Computed values

formula  space group  theory  result
CuNi2AsO6  R3  r2SCAN+U  distance between the nearest arsenic and oxygen atoms 1.80 Å; distance between the nearest copper and oxygen atoms 1.95 Å; distance between the nearest nickel and oxygen atoms 1.99 Å
Sr2Au17  R-3m, rhombohedral  DFT-r2SCAN  first-neighbor distance r(Au–Au) 2.78 Å; distance between the nearest strontium and gold atoms 3.33 Å